Calculated properties

At the RPBE level, the N–vacancy complex in Co (P6₃/mmc, No. 194) (FM order, CN(N–Co) = 5) shows a shortest N-Co interatomic distance of 1.83 angstrom and a distance from N to the nearest ideal Co lattice site (vacant) of 1.68 angstrom.